Calculated properties

compound  symmetry  system  functional  remark  result
Re  P6₃/mmc  suspended (101̄1)-oriented film, 0.63 nm in thickness,, 6 atomic layers, both faces Re-terminated and cut 0.35 Å above the next layer  r2SCAN  this method missed its lab check on elements' work functions  workfunction ϕ 5.00 eV
gas-phase reaction Y(Me-amd)3 → Y(Me-amd)2 + Me-amd  -  Me-amd: N,N'-dimethylacetamidinato  a collision-limit estimate on ωB97M(2)//PBE0-D3(BJ)  not checked against measurements  log10(k∞,max/s⁻¹) at 200 °C -32.5; log10(k∞,max/s⁻¹) at 300 °C -23.2; log10(k∞,max/s⁻¹) at 400 °C -16.7
initially bare α-quartz SiO2(0001), closed by siloxane bridges, after replacing 0.7 O per nm² by 2 Cl each  -  1.44 nm² cell  r2SCAN+rVV10  a rebuilt layer, which a real surface needn't reach  no. of broken back bonds (whole cell) 1
B transport along the coincidence interface of Cu(111) with TaN(0001) of WC type, N-terminated  -  matched at 4:3 surface cells, rotated by 30°, TaN strained by -0.6% and -0.6%  RPBE  the same calculation in r2SCAN missed its lab check; an idealized interface  E_segr vs the solute in its ground-state site in bulk Cu (<0 = bound) -1.07 eV
interstitial boron impurity just beneath the (110) face of copper  -  1.8 B atoms/nm², most stable site 2.15 to 4.3 Å deep  rev-vdW-DF2  this method missed its lab check on pure metals  energy change on absorbing one boron atom from BH₃ gas, leaving 3/2 H₂ in the gas phase (negative if energy is released) 0.61 eV; relative energy vs. surface B 0.52 eV
the aqueous cleavage of the Si-N bond of SiF3-NHSiH3 (a cluster model of silicon nitride) by H3PO4  -  2 further explicit waters, etchant at 1 mol/L, associative path  LC-ωPBE-D3(BJ)/SMD//B3LYP-D4  this method missed its lab check; no saddle was found, so a constrained structure stands in for it  Gibbs energy ΔG of the Si–N bond-breaking transition state TS3 at 25 °C referenced to infinitely separated reactants 15.4 kJ/mol
GeTe  R3m  polar rhombohedral structure, in uniaxial strain normal to (0001), lateral lattice held  r2SCAN  -  bond distance r_Ge–Te (bond with the largest elongation, ε_tensile = 13.5%) 3.655 Å; bond distance r_Ge–Te (bond with the largest elongation, ε_tensile = 15%) 3.698 Å; bond distance r_Ge–Te (bond with the largest elongation, ε_tensile = 18%) 3.780 Å; bond distance r_Ge–Te (bond with the largest elongation, ε_tensile = 21%) 3.863 Å; bond distance r_Ge–Te (bond with the largest elongation, ε_tensile = 24%) 3.949 Å
MgO  -  B(O) defect  r2SCAN  may be far off, from a poor partition  QTAIM charge of the B atom with the defect in the +4 charge state 2.34 e
GaN  -  P(N)-Ca(Ga), charge 0, C3v symmetry, local vibrational mode: the 2nd highest of 2, mainly a stretch of Ca-P, in a phonon gap  r2SCAN  its lab check passed, but had no case like this  isotope shift of the harmonic wavenumber (⁴⁴Ca in place of ⁴⁰Ca at a Ca 2.59 Å from the defect's P) -3.9 cm-1
amorphous In-Ga-O with In:Ga = 1:2  -  Ga atom (bonded to 4 O; 3.36 Å from the defect) at interstitial H (charge -1; as a hydroxyl; nearest metals Ga at 2.4 Å, In at 2.8 Å, Ga at 2.9 Å, Ga at 3.1 Å and Ga at 3.4 Å)  HSE06 on r2SCAN geometries  such values missed their lab check; a learned potential made the glass; metals trap two of the electrons, and in HSE06 such forms are almost never as stable as charge +1  ⁷¹Ga quadrupole coupling C_Q (eQV_zz/h) -15.5 MHz
amorphous Ga-Zn-O with Ga:Zn = 2:1  -  Ga atom (bonded to 4 O; 3.32 Å from the defect) at an O vacancy with two H 3.4 and 5.8 Å away (charge +2; as one H on metal and a hydroxyl; the missing O was bonded to 2 Ga and 1 Zn; the metals nearest to the vacant site are Ga at 1.7 Å, Ga at 2.0 Å, Zn at 2.2 Å, Ga at 3.3 Å and Zn at 3.4 Å)  r2SCAN  not checked against measurements; a learned potential made the glass; includes a lasting rearrangement of the glass; without the cell's charged background, about 0.2 eV higher per unit of positive charge; with the core hole its sign may differ  initial-state gallium 1s core-electron binding energy minus its mean value in the film without defects 0.09 eV; initial-state Ga 1s core-level binding energy shift relative to the same atom in the defect-free structure -0.05 eV
Al₈SbAs₇  F4̄3m  F(Sb) defect, an ordered alloy, with the pure elements as reservoirs  rev-vdW-DF2 with HSE06 band edges  not checked against measurements  formation energy with the Fermi level at midgap -2.68 eV; thermodynamically stable charge state at EF = E_VBM + Eg/2 0.00 e
monoclinic ZrO₂  -  N(O)-La(Zr), charge +3, spin 1/2, on the O site with 3 Zr at a mean 2.09 Å, about C1 symmetry, nucleus: La with 6 O at 2.21 to 2.43 Å and 1 N at 3.00 Å, part of the defect, 3.0 Å from the atom with the most spin  HSE06  -  local spin population from Voronoi analysis -0.001 electrons
rock salt Zn0.67Mg0.33O with Ga on 8.33% of the cation sites and compensating vacancies on 4.17% of the cation sites  -  stress-free, one quasi-random Zn26Mg16Ga4O48 cell  PBEsol  the same calculation in r2SCAN+rVV10 missed its lab check  ΔE relative to wurtzite 18.4 meV per formula unit
a shorted capacitor of polar (Pca21) ZrO2 (111) between Ru(0001) electrodes  -  6 cation planes thick, hcp Ru strained to fit the film, abrupt single-domain model, polarization counted from cubic fluorite, with 1 O removed for each outermost cation at its top interface, polarized away from the top interface  LDA on r2SCAN+rVV10 geometries  not checked against measurements; includes any change in the interface's reconstruction  relative formation energy ΔEf (stoichiometric interface as zero, O₂ reservoir at 0 K, uncorrected) 4.27 eV per O removed
reaction Ru(Me-amd)2(CO)2* → Ru(CH3NC(CH3)NCH2)(Me-amd)(CO)2* + H* on Ru(0001) precovered with 5.7 NH per nm²  -  1.59 nm² cell, Me-amd: N,N'-dimethylacetamidinate  RPBE//rev-vdW-DF2  -  transition-state energy relative to the gas-phase reactant 1.47 eV
BN  F4̄3m  B-site vanadium, charge +1, spin 1/2, about D2d symmetry, nucleus: B with 4 N at 1.55 to 1.57 Å, 4.44 Å from the atom with the most spin, mean of 8 alike  r2SCAN on HSE06 geometries  in a test radical the isotropic part was over 25% off the all-electron value  isotropic ¹¹B hyperfine coupling constant 0.34 MHz; ¹¹B anisotropic hyperfine constant b (A∥ = a + 2b) 0.28 MHz
reaction Ti(N(CH3)2)2Cl2* → Ti(CH3NCH2)(N(CH3)2)Cl2* + H* on Al-terminated Al3Ti(110) precovered with 5.0 C2H5 per nm²  -  1.4 nm² cell  harmonic transition-state theory on RPBE//rev-vdW-DF2  the barrier may be too high, as the path starts above the reactants' lowest state; the program warned about an electronic state; the layer rearranges into a higher form than its reference, and a lower one may exist; may be too fast, as any rise to the separated fragments isn't counted; the reactant is unbound in this method, so this means little  base-10 logarithm of the forward reaction rate constant in s⁻¹ at 200 °C -14.4; base-10 logarithm of the forward reaction rate constant in s⁻¹ at 300 °C -9.5; base-10 logarithm of the forward reaction rate constant in s⁻¹ at 400 °C -6.0
β-Ga2O3  C2/m  S on O's site, on the O site with 3 Ga neighbours at a mean 1.91 Å, net spin 0 μB at charge +4 and 1 μB at charge +3, in a metastable form at charge +4  HISS  it has rearranged away from the named sites; the same atoms are lower as another defect; a lower electronic state was found; one charge is never the lowest (negative U); one vibration describes it poorly; the host also self-traps holes; such barriers missed their lab check, and real ones can be far lower  Eb,p (classical, CC diagram, q = +3 before capture) 0.35 eV
a single B adatom on Pt(100)  -  -  RPBE  not checked against measurements  energy change on adsorbing an isolated atom on the surface (negative if bound) -7.577 eV
rutile TiO2 with 1 Ga for Ti and 1 interstitial Li in 16 formula units  -  lowest arrangement found, stress-free, space group Cm, the ideal rutile cell's axes a ≤ b  PBEsol  not checked against measurements; the rutile cell can't hold a distortion that may lower it  cell parameter a 4.594 Å; cell parameter along the b axis 4.655 Å; lattice constant c 2.936 Å; V/f.u. 31.39 Å³; maximum lattice angle deviation from 90° 0.4 degrees
the first intermediate in the aqueous cleavage of the In-O bond of In(OH)2(H2O)-OIn(OH)2(H2O) (a cluster model of In2O3) by HF2⁻ with NH4⁺  -  3 further explicit waters, etchant at 1 mol/L, its parts already together, a path on which the metal first binds the new group; at this point: with the bond whole and a new group other than water on the metal  B3LYP-D4/C-PCM  -  distance between the central In and the leaving O 2.134 Å; new In–F bond length 2.127 Å; new bond–leaving group bond angle 88 degrees
amorphous In-Ga-O with In:Ga = 1:1  -  O atom (bonded to 1 In and 2 Ga; 3.99 Å from the defect) at interstitial H (charge +1; as a hydroxyl; nearest metals In at 2.4 Å, Ga at 2.4 Å, Ga at 2.5 Å, In at 2.6 Å and In at 3.8 Å)  LAK on r2SCAN geometries  such values missed their lab check; a learned potential made the glass  nuclear quadrupole coupling constant C_Q of ¹⁷O 5.69 MHz
amorphous In-Ga-Zn oxide (In:Ga:Zn = 1:4:1)  -  O atom (neighbours Ga at 1.84 Å (which has 4 O), Ga at 1.87 Å (4 O), Zn at 2.00 Å (4 O), In at 2.34 Å (5 O)), defect-free, quenched sample 5  r2SCAN  not checked against measurements; a learned potential made the glass  initial-state oxygen 1s core-electron binding energy minus its mean value in the film without defects 0.86 eV
elementary step SiI₂CH₃* + * → CH₃* + SiI₂* on Si-terminated Mo₅Si₃(110)  -  -  RPBE//rev-vdW-DF2  not checked against measurements  reaction energy with each species adsorbed separately -0.18 eV
non-passivated (112̄0) surface of 4H-SiC  -  surface C atom (bonded to H and 3 Si; level with the adsorbate-free surface's top heavy atom) beside reacted HF (split into F (on Si) and H (on C)), coverage 0.93 per nm²  r2SCAN on r2SCAN+rVV10 geometries  other products may be lower  atoms-in-molecules (AIM) charge on C in the ground state -2.11 e; atoms-in-molecules (AIM) charge on C with the core vacancy present and its charge counted -2.04 e
the aqueous cleavage of the Si-O bond of Si(CH3)(OH)2-OSiH3 (a cluster model of a low-k organosilicate) by OH⁻  -  1 further explicit water, etchant at 1 mol/L, associative path  ωB97M-V/SMD//B3LYP-D4  this method missed its lab check; the change with temperature is unreliable; with so few waters the barrier may be far off  activation free energy at 80 °C (largest rise from the reactants or any earlier minimum) 54.1 kJ/mol; log₁₀(k_TST/s⁻¹) per bond (80 °C, [etchant] = 1 M) 4.9
Ta₂N  P3̄1m  Ir(N) defect, the lowest of the inequivalent sites  r2SCAN  not checked against measurements  heat of solution of iridium (references: bulk Ir, N₂) 7.21 eV
bare Ni(111)  -  ordered monolayer of the phosphonic acid C6H7O3P (R-PO(OH)2 → RPO3H* + ½ H2, R = phenyl), 3.21 molecules per nm², 1 per cell  rev-vdW-DF2  this kind of calculation missed its lab check  d_SAM (top uncoated-surface atom to top adsorbate atom, excl. H) 6.3 Å
MgAl₂O₄ spinel  Fd3̄m  Mn(Al) defect  r2SCAN with HSE06 band edges  less sure for a partly filled d or f shell; the host's gap may be too narrow; this method missed its lab check  trap level Et − Ev (+/0) 3.38 eV; donor ionization energy (+/0) 3.81 eV; acceptor ionization energy (0/-) 4.47 eV; trap depth Ec − Et (0/-) 2.71 eV
the gas-phase dissociative ionization e⁻ + Se(NH2)(NEt2) → Se(NH2) + NEt2⁺ (rearranged) + 2 e⁻  -  -  r2SCAN-D4//ωB97X-D3(BJ)  not checked against measurements  minimum energy thermochemically required for the reaction at 0 K 6.95 eV
Ge  Fd3̄m  Ti dopant on the Ge lattice site at the Shockley partial with 30° between its line and Burgers vector, Burgers vector 1/6⟨112⟩, line along ⟨110⟩, glide plane (111), core structure: glide set, with its core atoms paired along the line, one defect per 16.1 Å of line  dielectric-dependent r2SCAN hybrid on r2SCAN geometries  the same calculation in r2SCAN missed its lab check in Si; an electronic state is unsure  binding energy to the dislocation (positive = attractive) for a mid-gap Fermi level, charge state 0 at the core and -1 in the bulk 0.93 eV